Calculated properties

PtZn4 (space group Im-3m) by r2SCAN → plasma energy ħω_p 1.22 eV, √⟨v_F²⟩ 3.01 ×10⁵ m/s, ρλ 106 ×10⁻¹⁶ Ω m²
tetragonal Sr₂CuAtO₆ (space group I4/m) by r2SCAN+U → plasma energy ħω_p 0.74 eV, √⟨v_F²⟩ 3.23 ×10⁵ m/s, ρλ 315 ×10⁻¹⁶ Ω m², minimum plasma energy ħω_p 0.53 eV, ωp,max 1.04 eV, ρ0λ along the best axis 182 ×10⁻¹⁶ Ω m²
κ-Zr₉Mo₄B by r2SCAN → plasma energy ħω_p 1.88 eV, √⟨v_F²⟩ 1.97 ×10⁵ m/s, ρλ 29.8 ×10⁻¹⁶ Ω m², minimum plasma energy ħω_p 1.67 eV, ωp,max 2.24 eV, ρ0λ along the best axis 21.5 ×10⁻¹⁶ Ω m²
orthorhombic Cr-Fe-Rh compound CrFe₂Rh (space group Pmm2) by r2SCAN → plasma energy ħω_p 4.07 eV, √⟨v_F²⟩ 2.99 ×10⁵ m/s, ρλ 10.5 ×10⁻¹⁶ Ω m², minimum plasma energy ħω_p 3.33 eV, ωp,max 4.64 eV, ρ0λ along the best axis 8.85 ×10⁻¹⁶ Ω m²